Crystal	Space group	System	Method	Remark	Result
O4 Sb1 V1	#14	(001) surface, 10.3 Å thick film	WC	not the ground state	work function 4.9 eV
Cd4SnGeO8	C2/m	neutral H interstitial, 28-atom cell, from the pure elements	DFT-LDA	doubtful: it includes the strain energy of another functional's geometry	formation energy -0.4 eV
O3-NaTiS2	-	(11-20) surface, 6.9 Å thick film	BEEF-vdW	doubtful: it includes the strain energy of another functional's geometry	surface energy 0.6 J/m2
Ag2 Mg1 Zn1	#225	Ca-on-Mg substitution, 1 of 8 replaced	r2SCAN+rVV10+SOC	-	substitution energy 0.2 eV
Cu2 Ge1 Te4 Zn1	#82	W-on-Cu substitution (site 2 of 2), 1 of 8 replaced	DFT (PBEsol)	-	substitution energy 3.2 eV
Al3 Ni1	#62	Mn-on-Ni substitution, 1 of 8 replaced	DFT (PBEsol)	-	substitution energy 1.1 eV
Li1 Na2 S4 Ta1	#111	neutral Li-site vacancy, 32-site supercell	vdW-DF-cx	-	net spin moment of the cell 1 μB; largest spin moment on one atom 0.197 μB
CaRu2GeAs	I4mm	-	DFT (r2SCAN)	-	density of states within about 0.2 eV of the Fermi level 0.513 states/eV per atom